First-principles data

Pt3SeS5 (R3), sheet, 2 layers
functional: HSE06
remark: doubtful
ionization energy: 6.12 eV

double perovskite Ba$_{2}$YNbO$_{6}$(110), thickness t = 8.9 Å
functional: r²SCAN
electron affinity: 2.78 eV